Computed values

wurtzite ZnS (space group P63mc, hexagonal), neutral vacancy on the sulfur sublattice, 36-site supercell
functional: GGA-PBEsol
average displacement of first-nearest-neighbor atoms away from the defect site: -0.311 Å
maximum host-atom displacement: 0.527 Å

GaAlN2 (space group P3m1), neutral Al vacancy (site 1 of 3), 48-atom cell
functional: GGA-PBEsol
average displacement of first-nearest-neighbor atoms away from the defect site: 0.229 Å
maximum host-atom displacement: 0.263 Å

trigonal Al3InP4 (space group P3m1, trigonal), neutral vacancy on the indium sublattice, 32-site supercell
functional: GGA-PBE
average displacement of first-nearest-neighbor atoms away from the defect site: -0.192 Å
maximum host-atom displacement: 0.308 Å

orthorhombic PdSe2, neutral vacancy on the selenium sublattice, 24-site supercell
functional: rVV10
average displacement of first-nearest-neighbor atoms away from the defect site: -0.020 Å
maximum host-atom displacement: 0.216 Å